crystal	space group	method	formation energy [eV/atom]
MgTi3Ni4	R-3m, No. 166	r2SCAN meta-GGA	-0.33
ScTi2N2	C2/m, No. 12	r2SCAN meta-GGA	-1.69